Within AM05, Ti3TaN [Pm-3m] is found to have a near-Fermi-level density of states (DOS, window half-width ≈ 0.4 eV) of 0.679 states/eV per atom.
Within HSEsol, CuCaAs [P-6m2] is found to have a near-Fermi-level density of states (DOS, window half-width ≈ 0.4 eV) of 0.146 states/eV per atom.
Within GGA-PBEsol, an oxygen-for-fluorine substitution (site 3 of 3) in WSrF5 [C2/c] (1 in 20) is found to have a near-Fermi-level density of states (DOS, window half-width ≈ 0.4 eV) of 0.637 states/eV per atom.
Within vdW-DF2, a silver-for-copper substitution (7-fold site) in Zn2Cu7Sc3 [R-3m] (14.3% Ag) is found to have a near-Fermi-level density of states (DOS, window half-width ≈ 0.4 eV) of 0.760 states/eV per atom.
Within r²SCAN, Pd7ZrAs2 [Fmmm] is found to have a near-Fermi-level density of states (DOS, window half-width ≈ 0.4 eV) of 0.409 states/eV per atom.
NiAs-type CuSn was studied in LDA, where its near-Fermi-level density of states (DOS, window half-width ≈ 0.4 eV) equals 0.347 states/eV per atom.
A neutral vacancy on the indium sublattice in AlIn2La6 [P31m] (27-atom cell) was studied in SOGGA, where its near-Fermi-level density of states (DOS, window half-width ≈ 0.4 eV) equals 1.266 states/eV per atom.
A tungsten-for-zirconium substitution in Ir6Zr2B [P4/mmm] (1 in 8) was studied in GGA-PBEsol, where its near-Fermi-level density of states (DOS, window half-width ≈ 0.4 eV) equals 0.400 states/eV per atom.
A cadmium-for-copper substitution in CuUCsS3 [Cmcm] (16.7% Cd) was studied in GGA-PBEsol, where its near-Fermi-level density of states (DOS, window half-width ≈ 0.4 eV) equals 0.997 states/eV per atom, its near-EF spin polarization equals 97.22 %, its net spin magnetic moment per cell equals 13 μB and its largest on-site spin moment equals 1.891 μB.
Within LDA, a tantalum-for-niobium substitution (site 2 of 6) in WNb6CN6 [P3m1] (16.7% Ta) is found to have a near-Fermi-level density of states (DOS, window half-width ≈ 0.4 eV) of 0.161 states/eV per atom.
In2Ag2Ba [Cmme] was studied in HSE06, where its near-Fermi-level density of states (DOS, window half-width ≈ 0.4 eV) equals 0.528 states/eV per atom.
Within GGA-PBEsol, Ni14CrNb [P4/mmm] is found to have a near-Fermi-level density of states (DOS, window half-width ≈ 0.4 eV) of 1.487 states/eV per atom, a near-EF spin polarization of -13.30 % and a largest on-site spin moment of 1.121 μB.
A calcium-for-lanthanum substitution in La4Si3 [I-43d] (3.12% Ca) was studied in HSE06, where its near-Fermi-level density of states (DOS, window half-width ≈ 0.4 eV) equals 0.357 states/eV per atom.
Cu substituting for Au (next to 4 Ag and 8 Au) in Au5Ag4 [I4/mmm] (1 in 15) was studied in LDA, where its near-Fermi-level density of states (DOS, window half-width ≈ 0.4 eV) equals 0.282 states/eV per atom.
Zn2Ir2YLaCa2 [C2] was studied in r²SCAN+SOC, where its near-Fermi-level density of states (DOS, window half-width ≈ 0.4 eV) equals 0.610 states/eV per atom.
A nickel-for-copper substitution in Sn4InCu2Au [P-3m1] (1 in 8) was studied in HSE12, where its near-Fermi-level density of states (DOS, window half-width ≈ 0.4 eV) equals 0.352 states/eV per atom.
Within rev-vdW-DF2, HfCoGe2 [P4/nmm] is found to have a near-Fermi-level density of states (DOS, window half-width ≈ 0.4 eV) of 0.536 states/eV per atom.
Cu4Sr2GeAs3 [P-4m2] was studied in HISS, where its near-Fermi-level density of states (DOS, window half-width ≈ 0.4 eV) equals 0.236 states/eV per atom.
Within r²SCAN, a neutral vacancy on the indium sublattice in In2CuPd9 [P4/mmm] (24-atom cell) is found to have a near-Fermi-level density of states (DOS, window half-width ≈ 0.4 eV) of 0.889 states/eV per atom.
A zinc-for-platinum substitution in Pd2PtRu3Si3 [Pm] (1 in 4) was studied in r²SCAN, where its near-Fermi-level density of states (DOS, window half-width ≈ 0.4 eV) equals 0.655 states/eV per atom.
Within OFR2, AlNiIrY2 [Imm2] is found to have a near-Fermi-level density of states (DOS, window half-width ≈ 0.4 eV) of 0.739 states/eV per atom.
Within r²SCAN+SOC, a neutral vacancy on the arsenic sublattice (5-fold site) in GaIr4La2As3 [P-4m2] (30-atom cell) is found to have a near-Fermi-level density of states (DOS, window half-width ≈ 0.4 eV) of 0.473 states/eV per atom.
A neutral vacancy on the iridium sublattice (next to 10 Ir and 2 Mo) in Ir7Mo [Fm-3m] (32-atom cell) was studied in HISS, where its near-Fermi-level density of states (DOS, window half-width ≈ 0.4 eV) equals 0.558 states/eV per atom.
SnZr2 [Pnma] was studied in HSE06, where its near-Fermi-level density of states (DOS, window half-width ≈ 0.4 eV) equals 0.644 states/eV per atom.
Within r²SCAN+SOC, a lead-for-sulfur substitution (site 1 of 3) in Cu2C3S3 [P-1] (1 in 12) is found to have a near-Fermi-level density of states (DOS, window half-width ≈ 0.4 eV) of 0.166 states/eV per atom.
Sn5Mg2 [P4/mbm] was studied in HSE06 (remark: doubtful), where its near-Fermi-level density of states (DOS, window half-width ≈ 0.4 eV) equals 0.406 states/eV per atom.
Within HSE06, Ti2WCu4Al [P21/m] is found to have a near-Fermi-level density of states (DOS, window half-width ≈ 0.4 eV) of 0.415 states/eV per atom.
Within WC, CrW [Pm-3m] is found to have a near-Fermi-level density of states (DOS, window half-width ≈ 0.4 eV) of 0.567 states/eV per atom.
Within HSE06+D3(BJ), In substituting for Mo in TaMoS3Te [P2/m] (1 in 4) (remark: doubtful: the cells may differ in a second way, such as a distortion that only some of them made, so their differences needn't come from the stated change) is found to have a near-Fermi-level density of states (DOS, window half-width ≈ 0.4 eV) of 0.252 states/eV per atom.
Within GGA-PBEsol, Hf3ZrRh2 [P4mm] is found to have a near-Fermi-level density of states (DOS, window half-width ≈ 0.4 eV) of 0.781 states/eV per atom.
Within r²SCAN+SOC, a neutral vacancy on the iridium sublattice in NiIrCa [C2/m] (36-atom cell) is found to have a near-Fermi-level density of states (DOS, window half-width ≈ 0.4 eV) of 0.706 states/eV per atom.
Mn13Fe3 [Amm2] was studied in HSE06 (remark: doubtful: it relaxed to a cell whose proportions differ from the given one's by over 8%), where its near-Fermi-level density of states (DOS, window half-width ≈ 0.4 eV) equals 0.382 states/eV per atom, its near-EF spin polarization equals -36.54 % and its largest on-site spin moment equals 4.374 μB.